Compound, Space group, System, Theory, Remark, Result
CH₃CC adsorbate on the Al/Sc-terminated Al₃Sc(111) facet, -, -, rev-vdW-DF2, -, q_ads (Bader) -2.84 e; change in work function due to adsorption of one adsorbate per 1.16 nm² -0.24 eV; harmonic ν_max of the adsorbate 2962 cm^-1
non-crystalline In–Ga–Zn oxide with [In]:[Ga]:[Zn] = 3:1:2, -, "Zn atom (bonded to 4 O; 3.03 Å from the defect) at an O vacancy (charge +2; the missing O was bonded to 1 In, 1 Ga and 2 Zn; nearest metals Ga at 1.9 Å, In at 2.4 Å, Zn at 2.4 Å, Zn at 2.9 Å and Zn at 3.0 Å)", HSE06 on r2SCAN geometries, such values missed their lab check; a learned potential made the glass; includes a lasting rearrangement of the glass, ⁶⁷Zn quadrupole coupling constant (C_Q) 25.2 MHz
hexagonal NbSi₂, -, structure optimized with r2SCAN, r2SCAN + spin-orbit coupling + Boltzmann transport with a constant mean free path, not checked against measurements, "[ρ(B) − ρ(0)]/ρ(0) (orbital, B ⊥ J, mean of three axes, Bλ = 100 T nm) 0.61 %; [ρ(B) − ρ(0)]/ρ(0) (orbital, B ⊥ J, mean of three axes, Bλ = 1000 T nm) 26 %; longitudinal orbital MR (three-axis average, field × mean free path = 100 T nm) 0.46 %; longitudinal orbital MR (three-axis average, field × mean free path = 1000 T nm) 19 %"
amorphous Si₃N₄ with 4.3×10¹⁴ cm⁻² NH₂ and 4.3×10¹⁴ cm⁻² NH, -, "reaction NH2* + aniline → NHPh* + NH3, lateral cell area: 1.16 nm²", optB88-vdW//r2SCAN+rVV10, r2SCAN+rVV10 missed its lab check on barriers; its edge-sharing tetrahedra may be unusually reactive; one patch of a glass that a learned potential made; the slab has a lower form, ETS relative to the separated reactants 0.80 eV
zero-bias MIM junction of FE Hf₀.₅Zr₀.₅O₂(111) (Pca2_1) with Ru(0001) on both sides, -, "6 cation planes thick, ordered alloy, hcp Ru strained to fit the film, abrupt single-domain model, polarization counted from cubic fluorite, polarized from bottom to top, with one O vacancy just above cation plane 1 from the bottom (by its place in the cubic fluorite), on a site that is fourfold in the bulk, one per 45 Å², neutral cell", RPBE on r2SCAN+rVV10 geometries, not checked against measurements, "E_f(vacancy) (vs. O₂ at 0 K, uncorrected) 4.04 eV"
wurtzite ZnO, P63mc, "Cr migration by the interstitial mechanism, path: the lowest for long-range travel within one plane, charge +3", DFT (PBEsol), the supercell may bias an open shell's anisotropy; not checked against measurements, "biaxial strain sensitivity of the activation energy for migration, (001) plane, tension positive -27 meV/%; smallest signed change in migration barrier per unit tensile strain over all orientations, uniaxial stress along [100] -37 meV/%; (∂Em/∂ε)_max over orientations, uniaxial stress along [100], tension positive 19 meV/%"
gas-phase oxygen transfer Ir(acac) + N2O → IrO(acac) + N2, -, acac: acetylacetonate, PBE0-D3(BJ)//ωB97X-D3(BJ), the same calculation in ωB97M-V missed its lab check on activation energies; strong spin-orbit coupling is left out, activation enthalpy at 298 K relative to the separated reactants on the singlet surface -67.0 kJ mol⁻¹
bond-breaking attack of two HF on the Si–Si bond of the Si model cluster Si(SiH₃)₂(OH)-SiH₃ in water, -, "associative alternative to the most favorable pathway found, 1 M etchant as a preformed complex, 3 added explicit waters", ωB97M-V/SMD//B3LYP-D4, this method missed its lab check, Gibbs free energy of activation ΔG‡ at 25 °C for the greatest climb from the reactants or any previously reached minimum 109.2 kJ mol⁻¹